First-principles data

compound, symmetry, case, method, remark, result
diamond (carbon), -, Cl_i, DD-RSH-CAM, a lower state may be missing; this method missed its lab check on levels, emission width at 300 K (hole capture at charge -1) 0.34 eV
zinc-blende Ge0.5Si0.5, -, W_i, HSE06, a lower state may be missing; this method missed its lab check on levels, emission width at 300 K (electron capture at charge +1) 0.18 eV
tetragonal PTO, -, Hf_Pb, HSE06, -, emission width at 300 K (hole capture at charge +1) 0.65 eV
molybdenite (molybdenum disulphide), P6_3/mmc, Bi_S, HSE06, not checked against measurements, emission width at 300 K (electron capture at charge 0) 0.17 eV